We ran GGA-PBEsol on rhombohedral MnNiF6 (R-3, #148) and found that its elastic constant C44 is 58.34 GPa, its largest spin moment on one atom is 2.582 μB, its Poisson's ratio (Hill average) is 0.108, its longitudinal speed of sound in a polycrystal is 4.652 km/s, its transverse speed of sound in a polycrystal is 3.083 km/s and its elastic Debye temperature is 444.4 K.

When Ti2TaCo (Ama2) is calculated with r²SCAN, the volume is 15.1 Å³ per atom.